{"compound": "ikunolite (Bi4S3)", "system": "tellurium substitutional on sulfur (6-fold site), on 1 of 12 sublattice sites", "method": "OFR2", "average DOS within approximately ±0.4 eV of the Fermi level [states/eV per atom]": 0.193}
{"compound": "Sc7Hf2", "space_group": "P-31m", "system": "yttrium substitutional on scandium (next to 2 Hf and 10 Sc), x_Y = 14.3%", "method": "WC", "average DOS within approximately ±0.4 eV of the Fermi level [states/eV per atom]": 1.595}